Computed values

[Cu(H₂PO₂)(H₂O)₅]+ in water, octahedral, doublet, ligand bound by 1 O; ligand, in any protonation state: hypophosphite; ωB97M-V/SMD//B3LYP-D4 with no outer waters; WBI between Cu and the ligand's donor O: 0.24; smallest Cu–O(water) Wiberg bond index (WBI): 0.07; max Wiberg BO for Cu–aqua bonds: 0.18
adsorbate-free Pt(111) surface, ordered monolayer of the thiol C18H38S (R-SH → RS* + ½ H2, R = octadecyl), 3.75 molecules per nm², 1 per cell; r²SCAN+rVV10 on rev-vdW-DF2 geometries (remark: this kind of calculation missed its lab check; such changes were mostly too negative); work function change upon coating: -2.08 eV
low quartz (silicon(IV) oxide), B_Si–C_Si pair, in its lowest form at each charge; DFT-r2SCAN (remark: not checked against measurements); relaxation volume in charge state 0: -9.1 Å^3
tetragonal La1 Rh2 Si2 (space group I4/mmm, #139), r2SCAN structure; DFT-PBEsol; Fermi velocity averaged over the Fermi surface: 5.00 ×10⁵ m/s
wurtzite InN (space group P63mc), interstitial Ti; DD-RSH-CAM; d_NN(Ti–N) at q = +4: 1.88 Å
amorphous In-Ga-Zn oxide (In:Ga:Zn = 1:4:1), Ga atom (bonded to 4 O at 1.80 to 1.94 Å), defect-free, quenched sample 1; r²SCAN with semicore states (remark: such values missed their lab check; a learned potential made the glass); NQCC C_Q for Ga-71: 19.9 MHz
rhombohedral ZnInGaO₄ (IGZO) (space group R3m, #160), Ti_In, ordered model, charge +1; DFT-HSE06 (remark: its small supercell probably lowers the symmetry); Ti self-force constant along the softest principal axis: 11.4 eV/Å²; Ti self-force constant in the principal direction of intermediate stiffness: 18.1 eV/Å²; Ti self-force constant along the stiffest principal axis: 18.1 eV/Å²
cubic Ni1 Sb3 (space group Im3̄, #204), r2SCAN structure; DFT-HSE06; Fermi velocity averaged over the Fermi surface: 6.17 ×10⁵ m/s
Si (elemental silicon) (space group Fd3̄m, #227), ordered alloy with Ge on 1 of 2 Si sites, neutral SiGe cell of symmetry F-43m, in shear on (111) along [11-2], other stresses relaxed; DFT-r2SCAN; bond distance r_Si–Ge (bond with the largest elongation, shear strain 38.5%): 2.480 Å
hydrogen-covered germanium (001) 2×1 surface, neutral Sb atom on Ge's site, 1.28 nm² cell; r²SCAN+rVV10 (remark: this method missed its lab check); E_seg, 9th → 1st (outermost) layer (negative if favorable): 0.11 eV; segregation energy from the ninth to the second atomic layer, negative if favourable: -0.17 eV; E_seg(9→3), inter-row site, negative = favourable: -0.17 eV; ΔE_seg (L9 → L3, sub-dimer-row site), <0 favourable: -0.08 eV; segregation energy from the ninth to the fourth atomic layer (between the dimer rows), negative if favourable: -0.16 eV; layer-9-to-layer-4 segregation energy, beneath-dimer-row position, negative values favour segregation: -0.01 eV
a-In–Ga–Zn–O with cation ratio In:Ga:Zn = 2:2:1, Ga atom (bonded to 4 O at 1.82 to 1.88 Å), defect-free, quenched sample 2; DFT-r2SCAN (remark: such values missed their lab check; a learned potential made the glass); NQCC C_Q for Ga-71: -13.8 MHz; EFG asymmetry parameter η: 0.51
gaseous W(O)H, name: hydridooxotungsten; r²SCAN-D4//ωB97X-D3(BJ) (remark: the doublet is spin-contaminated, so the true gap may differ much); E_el(doublet) − E_el(quartet): 0.24 eV